{"compound": "gaseous Pt(PF3)4", "system": "10 Pa diluted in 100 Pa N₂", "method": "unimolecular rate theory on ωB97M(2)//PBE0-D3(BJ)", "remark": "the same calculation in ωB97M-V missed its lab check on main-group rates", "log10 of the upper-bound overall first-order rate of one-step unimolecular decomposition in s⁻¹ at 100 °C": 3.2}
{"compound": "gaseous CH3CH2NCH2", "system": "10 Pa diluted in 100 Pa N₂", "method": "unimolecular rate theory on ωB97M-V//PBE0-D3(BJ)", "remark": "this method missed its lab check on main-group rates; faster routes may be missing", "log10 of the upper-bound overall first-order rate of one-step unimolecular decomposition in s⁻¹ at 100 °C": -23.1, "log10 of the upper-bound overall first-order rate of one-step unimolecular decomposition in s⁻¹ at 200 °C": -14.3, "log10 of the upper-bound overall first-order rate of one-step unimolecular decomposition in s⁻¹ at 300 °C": -8.7, "log10 of the upper-bound overall first-order rate of one-step unimolecular decomposition in s⁻¹ at 400 °C": -4.9, "temperature for an upper-limit total one-step unimolecular decomposition rate of 0.01 s⁻¹ [°C]": 510}
{"compound": "gaseous CH2CNCCH", "system": "10 Pa diluted in 100 Pa N₂", "method": "unimolecular rate theory on CCSD(T)//PBE0-D3(BJ)", "remark": "the same calculation in ωB97M-V missed its lab check on main-group rates; faster routes may be missing", "log10 of the upper-bound overall first-order rate of one-step unimolecular decomposition in s⁻¹ at 100 °C": -29.0, "log10 of the upper-bound overall first-order rate of one-step unimolecular decomposition in s⁻¹ at 200 °C": -19.1, "log10 of the upper-bound overall first-order rate of one-step unimolecular decomposition in s⁻¹ at 300 °C": -12.8, "log10 of the upper-bound overall first-order rate of one-step unimolecular decomposition in s⁻¹ at 400 °C": -8.5, "temperature for an upper-limit total one-step unimolecular decomposition rate of 0.01 s⁻¹ [°C]": 660}